Crystal  Case  Functional  Remark  Result
low-density amorphous structure of InGaZnO4 at 5.24 grams per cubic centimetre  O atom (of a hydroxyl; neighbours Ga at 1.85 Å (which has 4 O), In at 2.18 Å (5 O); H at 0.992 Å; 0.99 Å from the defect) at interstitial H (charge -1; as a hydroxyl; nearest metals Ga at 2.5 Å, In at 2.6 Å, Zn at 2.8 Å, In at 3.0 Å and In at 3.1 Å)  HSE06 on r2SCAN geometries  such values missed their lab check; a learned potential made the glass; metals trap two of the electrons, and in HSE06 such forms are almost never as stable as charge +1  nuclear quadrupole coupling constant C_Q of ¹⁷O 6.55 MHz; EFG tensor asymmetry 0.53
a-InGaZnO (In:Ga:Zn = 1:3:6)  O atom (bonded to 1 In, 1 Ga and 1 Zn; 3.21 Å from the defect) at an O vacancy holding one H (charge +1; as H on metal; the missing O was bonded to 1 In, 2 Ga and 1 Zn; nearest metals Ga at 1.8 Å, Zn at 1.9 Å, In at 2.6 Å, Ga at 2.9 Å and Ga at 3.3 Å)  LAK on r2SCAN geometries  such values missed their lab check; a learned potential made the glass; includes a lasting rearrangement of the glass  nuclear quadrupole coupling constant C_Q of ¹⁷O 5.70 MHz